Calculated properties

HSE06 on r²SCAN+rVV10 geometries gives polar orthorhombic ZrO2 (space group 29) with a cation-site Ge fraction of 6.25% (all stresses relaxed to zero, one SQS model Zr30Ge2O64, homogeneous (not domain-wall) switching with polar and spacer layers swapped) (remark: not checked against measurements) a switching barrier E_b of 15.1 meV per formula unit.